{"formula": "C32H36AsClNO4Rh", "sg": "P1", "xc": "r2SCAN+rVV10", "E_f [eV per atom]": -0.15}